{"compound": "cubic NiFe15", "space_group": "Pm-3m, #221", "system": "neutral V_Fe (site 1 of 4), cell size N_atoms = 32", "method": "r2SCAN+rVV10", "remark": "doubtful", "cell spin magnetic moment [Bohr magnetons]": 79.49}
{"compound": "trigonal In2ScN3", "space_group": "P-3m1, #164", "system": "Ti_Sc, sublattice concentration 1/4", "method": "mBEEF", "cell spin magnetic moment [Bohr magnetons]": 0.958, "largest local magnetic moment (spin contribution) [Bohr magnetons]": 0.795}
{"compound": "two-layer pseudowollastonite (CaSiO3)", "space_group": "C2/c, #15", "system": "Ta_Ca (site 2 of 2), sublattice concentration 1/6", "method": "EV93", "cell spin magnetic moment [Bohr magnetons]": 3.002, "largest local magnetic moment (spin contribution) [Bohr magnetons]": 1.955}
{"compound": "monoclinic Cr5Te6Se2", "space_group": "C2/m, #12", "system": "neutral V_Se, cell size N_atoms = 26", "method": "hybrid DFT (HSE06)", "cell spin magnetic moment [Bohr magnetons]": 30.23, "largest local magnetic moment (spin contribution) [Bohr magnetons]": 3.544}